Computed values

r²SCAN+rVV10 gives monoclinic LaAs2 (lanthanum arsenide) (No. 14) a m*_DOS (electrons) of 1.0 mₑ, an effective density of states in the conduction band at room temperature of 2.7e+19 per cm³, an energy separation to the next conduction band of 0.00 eV, a m_h* of 0.50 mₑ, a hole DOS mass m_dh of 0.80 mₑ and a VB effective density of states at room temperature of 1.8e+19 per cm³.